{"formula": "amorphous SiO2 bearing 4.1 silicon-bound CH3 groups per square nanometer", "case": "C atom (in a molecule with no bond to the surface; bonded to 3 H and C; 3.5 Å above the adsorbate-free surface's top heavy atom; one of 2 alike) of intact adsorbed (3-aminopropyl)triethoxysilane, coverage 0.69 per nm²", "xc": "PBEsol ΔSCF on r²SCAN+rVV10 geometries", "remark": "not checked against measurements; one small patch, and a learned potential made the glass", "core-level C 1s binding-energy shift (relative to C bonded to 3 H and C in gaseous APTES) [eV]": -0.13}
{"formula": "amorphous InGaZnO4 (cooled at 3 K/ps)", "case": "O atom (bonded to 2 In, 1 Ga and 1 Zn; 3.17 Å from the defect) at an O vacancy (charge +2; the missing O was bonded to 1 In, 2 Ga and 1 Zn; nearest metals In at 2.2 Å, Zn at 2.4 Å, Ga at 2.5 Å, Ga at 2.8 Å and In at 3.1 Å)", "xc": "HSE06 on r²SCAN geometries", "remark": "such values missed their lab check; a learned potential made the glass", "quadrupole coupling C_Q of ¹⁷O [MHz]": 4.41}
{"formula": "amorphous Al2O3 with 7.2 F per nm²", "case": "surface Al atom (bonded to F and 3 O, and to C of the adsorbate; 1.4 Å below the adsorbate-free surface's top heavy atom) beside intact adsorbed AlEt3, coverage 0.90 per nm²", "xc": "r²SCAN on r²SCAN+rVV10 geometries", "remark": "one small patch, and a learned potential made the glass; the surface is metastable, as it has a lower form; partly dissociated, with a bond stretched by over 18%; a bond of the surface opens", "Bader charge of Al (ground state) [e]": 2.48, "Bader charge of Al (with the core hole, counting its charge) [e]": 2.78}
{"formula": "polar Pca2₁ orthorhombic HfO2", "case": "clamped to the polar phase's (101) plane at +2% biaxial strain, in its own lowest orientation", "xc": "DFT (LDA)", "remark": "not checked against measurements", "shortest edge of the pseudocubic cell [Å]": 5.008, "middle edge of the pseudocubic cell [Å]": 5.077, "longest edge of the pseudocubic cell [Å]": 5.189}
{"formula": "(2×1) oxygen-covered W(110) surface (½ ML in threefold sites)", "case": "reaction BuSH → SBu* + H* (by S-H scission, with the H going to the surface's O; BuSH = butanethiol), 1.13 nm² cell, gas at 10 Pa", "xc": "transition-state theory on rev-vdW-DF2//r²SCAN+rVV10", "remark": "this method missed its lab check on sticking probabilities; the product can fall back, so it assumes a further step that takes 1 s; with estimated vibrations", "log10 of the net rate per site in s⁻¹, ignoring competing reactions (150 °C)": 1.9, "log10 of the net rate per site in s⁻¹, ignoring competing reactions (250 °C)": -0.9, "log10 of the net rate per site in s⁻¹, ignoring competing reactions (350 °C)": -2.9, "log10 of the net rate per site in s⁻¹, ignoring competing reactions (450 °C)": -4.4}
{"formula": "bare TiN(100)", "case": "surface N atom (bonded to H and 5 Ti; level with the adsorbate-free surface's top heavy atom) beside reacted CF3COOH (split into C2F3O2 (on Ti) and H (on N)), coverage 0.86 per nm²", "xc": "r²SCAN+rVV10", "remark": "other products may be lower", "bond length N-H [Å]": 1.02, "shortest bond length N-Ti [Å]": 2.20, "longest bond length N-Ti [Å]": 2.26}
{"formula": "gaseous CHFBrI", "case": "name: bromofluoroiodomethane", "xc": "CCSD(T)//ωB97X-D3(BJ)", "vertical ionization energy [eV]": 9.89}
{"formula": "[Ti(SO4)2(H2O)4]⁰(aq)", "case": "pentagonal bipyramidal, singlet, ligand bound by 3 sulfuryl O; ligand, in any protonation state: sulfate", "xc": "B3LYP-D4/C-PCM with no outer waters", "shortest bond length from Ti to the ligand's sulfuryl O [Å]": 1.809, "longest bond length from Ti to the ligand's sulfuryl O [Å]": 2.024, "shortest bond length from Ti to water [Å]": 2.091, "longest bond length from Ti to water [Å]": 2.123}
{"formula": "bare Cu(111)", "case": "ordered monolayer of the thiol C12H10S (R-SH → RS* + ½ H2, R = biphenyl-4-yl)", "xc": "BEEF-vdW on rev-vdW-DF2 geometries", "remark": "not checked against measurements; without the metal adatoms that real thiolates bind; a small difference, which magnifies errors", "reaction energy per added molecule (on going from 3.64 to 4.55 per nm², negative if favourable) [eV]": -0.8, "reaction energy per added molecule (on going from 4.55 to 5.21 per nm², negative if favourable) [eV]": 4.1}
{"formula": "cubic Al3 Sc1", "sg": "Pm-3m", "case": "F bound to the Sc vacancy, F next to 3 Al, including the vacancy's formation, F taken from HF with release of H2, removed Sc referred to the pure element", "xc": "PBEsol on rescaled r²SCAN geometries", "remark": "not checked against measurements", "solution energy (without zero-point energy) [eV]": 2.47, "solution energy (with zero-point energy from r2SCAN) [eV]": 2.40}
{"formula": "gaseous GaMe2Cl", "case": "name: chlorodimethylgallium", "xc": "ωB97M-V//ωB97X-D3(BJ)", "change in the cation's energy on relaxing from the neutral's geometry [eV]": -0.63}
{"formula": "pair of neutral K and Tl atoms in vacuum", "case": "lowest electronic state found, head-on collision, by centre-of-mass energy", "xc": "scalar-relativistic ωB97M-V", "remark": "not checked against measurements", "distance of closest approach (at 300 eV) [Å]": 0.880, "distance of closest approach (at 1000 eV) [Å]": 0.637, "distance of closest approach (at 3000 eV) [Å]": 0.4466}
{"formula": "Mo(110), with half a layer of O in threefold hollows (2×1)", "case": "surface O atom (bonded to 3 Mo, and to W of the adsorbate; 0.1 Å above the adsorbate-free surface's top heavy atom) beside intact adsorbed WF6, coverage 0.89 per nm²", "xc": "r²SCAN on r²SCAN+rVV10 geometries", "Bader charge of O (ground state) [e]": -1.17, "Bader charge of O (with the core hole, counting its charge) [e]": -0.79}
{"formula": "bare Ru(0001)", "case": "reaction [C4H9S]* + Ti(NMe2)4 → NMe2* + [C4H9S]Ti(NMe2)3 (Ti(NMe2)4 = tetrakis(dimethylamido)titanium) at a full inhibitor layer of butanethiol (bound by BuSH → C4H9S* + ½ H2; 5.7 per nm²), 1.57 nm² cell", "xc": "rev-vdW-DF2//r²SCAN+rVV10", "remark": "not checked against measurements; a structure isn't fully relaxed; a surface atom is drawn up, over an unknown barrier; an inhibitor lifts off the surface, over an unknown barrier; from a constrained structure, not a true saddle; its electronic state is in doubt", "transition-state energy (relative to the separated reactants) [eV]": 6.64, "activation barrier (from the adsorbed state) [eV]": 7.16}
{"formula": "amorphous Si3N4 with 4.3×10¹⁴ cm⁻² NH2 and 4.3×10¹⁴ cm⁻² NH", "case": "reaction N-H* + SiMe2(nOct)(NMe2) → N-SiMe2(nOct)* + HNMe2 (SiMe2(nOct)(NMe2) = (dimethylamino)dimethyl(octyl)silane), 2.33 nm² cell", "xc": "rev-vdW-DF2//r²SCAN+rVV10", "remark": "r2SCAN+rVV10 missed its lab check on barriers; its edge-sharing tetrahedra may be unusually reactive; one patch of a glass that a learned potential made; the slab has a lower form", "activation barrier (from the adsorbed state) [eV]": 1.43, "transition-state energy (relative to the separated reactants) [eV]": 0.47}
{"formula": "the reaction Ni(CO)3* → Ni(CO)2* + CO* on Ni/Si-terminated NiSi(111)", "xc": "RPBE//rev-vdW-DF2", "remark": "the top lies below the separated reactants or products", "activation barrier from the adsorbed reactant [eV]": -0.01}
{"formula": "wurtzite CoO(0001) with 5.7 bridging OH per nm² (a model of cobalt's native oxide) versus amorphous SiO2 with 4.1 OH per nm²", "case": "initial uptake of tricarbonyl(trimethylenemethane)ruthenium after the inhibitor acetylacetone (enol) (100 Pa; a full layer wherever it stays), precursor at 10 Pa", "xc": "transition-state theory on rev-vdW-DF2//r²SCAN+rVV10 (no better than guessing on published processes)", "remark": "this method missed its lab check on sticking probabilities; first steps on ideal surfaces, not a film's selectivity; one patch of a glass that a learned potential made; the reference surface relaxed to a lower form; the slab has a lower form; this approach missed its lab check on selectivity; this method nearly closes the oxide's gap; uptake on oxidised Co is rough", "log10 of the uptake rate on oxidised Co over that on SiO2 (150 °C)": -18.6}